Calculated properties

r2SCAN on r2SCAN+rVV10 geometries run on hydroxylated m-HfO₂(1̄11) with terminal and bridging OH coverages of 2.3 and 2.3 nm⁻², surface Hf atom (bonded to 7 O; 1.8 Å below the adsorbate-free surface's top heavy atom) beside intact adsorbed TaF5, adsorption density 0.76 nm⁻² (remark: partly dissociated, with a bond stretched by over 18%; a bond of the surface opens) finished: Bader charge of Hf (ground state) = 2.66 e, Bader charge of Hf (with the core hole, counting its charge) = 2.82 e
r2SCAN on r2SCAN+rVV10 geometries run on pristine cobalt (0001) substrate, surface Co atom (bonded to 9 Co, and to 2 F of the adsorbate; 0.1 Å above the adsorbate-free surface's top heavy atom) beside the adsorbed product of the step WF5* → WF4* + F* (earlier: WF6 dissociates at its bond to F), adsorption density 1.19 nm⁻² (remark: the product may have lower forms) finished: Bader charge of Co (ground state) = 0.37 e, Bader charge of Co (with the core hole, counting its charge) = 0.21 e, local spin moment of Co (ground state) = 2.03 μB, local spin moment of Co (with the core hole) = 0.69 μB
PBE0-D3(BJ)/SMD//B3LYP-D4 with no outer waters run on aqueous conversion of [Y(C6H4O2)(OH)(H2O)5] (dodecahedral, singlet, ligand bound by 2 phenolic O) to [Y(C6H4O2)(OH)(H2O)4] (pentagonal bipyramidal, singlet, ligand bound by 2 phenolic O), balanced by liquid water; ligand, in any protonation state: catecholate (remark: not checked against measurements) finished: standard Gibbs energy change at 25 °C = -17.7 kJ/mol
DFT (PBEsol) run on W on Mo's site in a stack of monoclinic HfO2(010) between Mo(110) electrodes with 5.6 more O per nm², electrode plane in contact with the oxide, interface 1, first shell of 9 Mo + 2 O, defect coverage 9.4×10¹³ cm⁻² (remark: one site in one model; only its sign was checked against measurements) finished: shift of the electron barrier (positive if the effective work function rises) = -0.02 eV
binary-encounter-Bethe (BEB) theory on G0W0 levels//ωB97X-D3(BJ) run on gaseous SiH2F2, name: difluorosilane (remark: not checked against measurements) finished: electron energy at the peak of the ionization cross section = 98 eV
ωB97M-V//ωB97X-D3(BJ) run on reactant complex of the gas-phase protolysis Co(Me-amd)2 + HCOOH → Co(Me-amd)(HCOO) + HMe-amd, quartet; HMe-amd: N,N'-dimethylacetamidine, Me-amd: N,N'-dimethylacetamidinate (remark: not checked against measurements) finished: enthalpy at 298 K relative to the separated reactants = -45.4 kJ/mol
DFT (PBEsol) run on ZrAl [Cmcm], O at a vacancy of Al near Al on Zr's site (remark: not checked against measurements; may not be converged with the cell's size; may depend on the cell's size) finished: formation energy relative to that of interstitial O next to a vacancy of Zr = -0.79 eV
harmonic transition-state theory on rev-vdW-DF2 run on elementary step cyclo[CH(SiI₃)CHCHCHCH]* → (Cp)* + SiI₃* on Ni/Si-terminated (010) NiSi in the b < a < c axis convention (remark: this method missed its lab check on barriers) finished: log10 of the forward rate constant in s⁻¹ (200 °C) = 3.3, log10 of the forward rate constant in s⁻¹ (300 °C) = 5.1, log10 of the forward rate constant in s⁻¹ (400 °C) = 6.4, log10 of the reaction probability per collision from the gas (300 °C) = 0.0
optB86b-vdW run on antiparallel-stacked bilayer of ZnCl₂ in the CdI₂ structure on GaS, AbbA BaC configuration, stacking sequence read from the bottom up, capital letters denote anions, lattice-matched by strain (remark: not checked against measurements) finished: interlayer spacing between the facing atomic planes = 3.129 Å, electrostatic potential step (vacuum above minus below) = 74.1 mV, interlayer shear mode of rigid layers = 16.2 cm-1, interlayer breathing mode of rigid layers = 34.3 cm-1
hybrid DFT (HSE06) run on HfSiO₄ [I4₁/amd], Hᵢ–La_Hf complex, charge +2, spin 1, about C1 symmetry, nucleus: Si with 4 O at 1.60 to 1.65 Å, 1.65 Å from the atom with the most spin (remark: the defect's images may have set the spin's place; the isotropic part lacks core polarization) finished: principal ²⁹Si hyperfine value (smallest in size) = 11.4 MHz, principal ²⁹Si hyperfine value (middle in size) = 12.6 MHz, principal ²⁹Si hyperfine value (largest in size) = 13.0 MHz
DFT (PBEsol) run on hexagonal La₂O₃, Pt diffusing interstitially, path: the lowest for long-range travel within one plane, charge 0 (remark: not checked against measurements) finished: migration barrier = 0.88 eV
PBEsol (partly with r2SCAN force constants) + T-matrix and Boltzmann transport run on alpha-BeO, B_O, q = -3, defect density 1×10²⁰ cm⁻³, without phonon-carrier scattering (remark: the same calculation in r2SCAN missed its lab check on dopants that give free carriers; the defect's scattering is probably a little low) finished: lattice thermal conductivity at 300 K (perpendicular to c) = 145 W/(m K), lattice thermal conductivity at 300 K (along c) = 144 W/(m K)
r2SCAN+rVV10 run on a single Nb adatom on bare β-Mo2N(001), unreacted with the surface (remark: this method missed its lab check; the slab's magnetism may be an artefact) finished: binding energy against the free atom (positive if bound) = 5.09 eV
RPBE on r2SCAN geometries run on RuTi [Pm-3m], Hf migration by the vacancy mechanism, starting from Hf on Ru's site and a vacancy of Ru, whose lowest pair has Hf moved to Ti's site (remark: not checked against measurements; a structure wasn't relaxed in its final electronic state; may not be converged with the cell's size; the host rearranges differently round the pair and the lone vacancy) finished: solute-vacancy binding energy (positive if they attract) = 0.89 eV
rev-vdW-DF2 run on the reaction Mo(C6H6)2* + O* → Mo(cyclo[CCHCHCHCHCH])(C6H6)* + OH* on Mo(110) precovered with 9.1 O per nm², 1.75 nm² cell (remark: this method missed its lab check on clean surfaces' barriers; the barrier may be far too high, as the path may not begin at the reactant's lowest pose; the clean surface's cell may differ in width) finished: energy of the transition state less that on the clean surface, both relative to the gas = 0.95 eV
r2SCAN+rVV10 run on bare Ge(001)-2×1 surface, reaction H2Se(g) → SeH* + H* (dissociative adsorption) at neighbouring atoms of two dimers in one row (bare Ge and bare Ge), in-plane supercell area 2.56 nm² (remark: this method missed its lab check on barriers) finished: activation barrier (from the adsorbed state) = 0.07 eV, transition-state energy (relative to the separated reactants) = -0.80 eV, reverse barrier = 0.92 eV